First-principles data

the gas-phase oxidative addition Ir(C2H4)(acac) + NH3 → IrH(C2H4)(acac)(NH2), acac: acetylacetonate; r²SCAN-D4//ωB97X-D3(BJ) (remark: the same calculation in ωB97M-V missed its lab check on activation energies); activation enthalpy at 298 K (from separated reactants, singlet path): -78.3 kJ/mol
gas-phase reaction TeCl2 + NH3 → TeCl(NH2) + HCl; ωB97M(2)//PBE0-D3(BJ) (remark: not checked against measurements; the saddle lies below the separated products; the barrier from the reactants' complex may be much higher); activation enthalpy at 298 K (one step, from separated reactants): 17.4 kJ/mol
gas-phase abstraction from SiCl(CH3)3 by atomic hydrogen to form SiCl(CH2)(CH3)2 and H2; CCSD(T)//ωB97X-D3(BJ) (remark: the same calculation in ωB97M-V missed its lab check on activation energies); activation enthalpy at 298 K (from separated reactants, doublet path): 38.9 kJ/mol
gas-phase reaction SiF3(NEtMe) → SiHF3 + MeN=CHMe; ωB97M(2)//PBE0-D3(BJ) (remark: not checked against measurements); activation enthalpy at 298 K (one step): 298.5 kJ/mol
gas-phase reaction MoH2Cp2 + Si(OH)4 → MoH2(OSi(OH)3)Cp + CpH, second reactant: a molecular model of a silanol, in a model with no Si-H; surface modeled: silica; ωB97M-V//ωB97X-D3(BJ) (remark: not checked against measurements; part of the path wasn't followed, so the barrier may be higher); activation enthalpy at 298 K (from separated reactants, singlet path): 158.8 kJ/mol
gas-phase reaction Ga(nBu)Cl2 → GaHCl2 + C4H8, C4H8: 1-butene; CCSD(T)//PBE0-D3(BJ) (remark: the same calculation in ωB97M-V missed its lab check); activation enthalpy at 298 K (one step): 175.9 kJ/mol
the gas-phase reaction BH2OCH(CH2N(CH3)2)(CH3) → CH3N(CH3)CH2CHCH2 + BH2OH; CCSD(T)//PBE0-D3(BJ) (remark: the same calculation in ωB97M-V missed its lab check on main-group barriers); activation enthalpy at 298 K (one step): 257.6 kJ/mol
gas-phase reaction Al(CH3CH(CH3)O)(CH3)2 → AlH(CH3)2 + CH3C(CH3)O; r²SCAN-D4//PBE0-D3(BJ) (remark: the same calculation in ωB97M-V missed its lab check on main-group barriers; the saddle lies below the separated products); activation enthalpy at 298 K (one step): 121.2 kJ/mol
gas-phase reaction SnH3(OH) → SnH2 + H2O; PBE0-D3(BJ) (remark: not checked against measurements); activation enthalpy at 298 K (one step): 193.1 kJ/mol; activation entropy at 298 K and 1 bar (one step): -1 J/(mol K)
gas-phase reaction Ga(OEt)3 → Ga(OH)(OEt)2 + C2H4; CCSD(T)//PBE0-D3(BJ) (remark: not checked against measurements); activation enthalpy at 298 K (one step): 259.8 kJ/mol
homogeneous gas reaction in which Pt(PF3)3 oxidatively adds HCl to afford PtHCl(PF3)3; ωB97M-V//ωB97X-D3(BJ) (remark: this method missed its lab check on activation energies); activation enthalpy at 298 K (from separated reactants, singlet path): 52.5 kJ/mol
the gas-phase reaction SiI3OCH(CH2N(CH3)2)(CH3) → CH3N(CH3)CH2CHCH2 + SiI3OH; RPBE//PBE0-D3(BJ) (remark: the same calculation in ωB97M-V missed its lab check on main-group barriers); activation enthalpy at 298 K (one step): 170.4 kJ/mol